compound	space group	method	theoretical least direct gap by G0W0 with spin-orbit coupling [eV]	theoretical excess of the least direct gap over the band gap by G0W0 with spin-orbit coupling [eV]
Ge(SeO₄)₂	P-3	G0W0@r2SCAN (with r2SCAN's spin-orbit coupling added)	5.49	0.28